DFT results

Q: What does r²SCAN give for Pb3ZnGe5O14 (P321, #150)?
A: The cell volume per atom is 14 Å³ per atom.

Q: What does r²SCAN give for ordered Cs0.5Na1.5O (C2/m, #12)?
A: The calculated E_gap is 2.0 eV.

Q: What does r2SCAN+rVV10 give for the (3 1 0) surface plane of La4In (I4/m, #87)?
A: The surface energy γ is 1.0 J m⁻².

Task: estimate the r2SCAN+rVV10 result for GdBrCl (P63mc, #186).
Answer: magnetic moment per atom 0.0 μ_B/atom